HSE06 predicts that interstitial O near the interface of SiO₂ with the polar 4H-SiC faces, (0001) and (000-1) (SiO₂/4H-SiC interface 1 (Si face, (0001)), 0.3 Å into the 4H-SiC, bonded to 1 C and 1 Si for q = 0, to 4 Si for q = -2) (remark: one site in one model; shallow levels aren't counted) has a lowest-energy charge state throughout the 4H-SiC gap of 0.00 e.